First-principles data

compound, symmetry, theory, result
ZnGa₂Te₂S₂, #1, r²SCAN + spin-orbit coupling, energy separation of the spin-split valence bands 22 meV; linear spin-splitting coefficient for holes 0.40 eV Å; spin-splitting energy ΔE (CB) 8 meV; spin-splitting parameter α of the conduction band 0.37 eV Å
CdGaAsS, #160, r²SCAN + spin-orbit coupling, energy separation of the spin-split valence bands 0.00 meV; spin-splitting energy ΔE (CB) 0.00 meV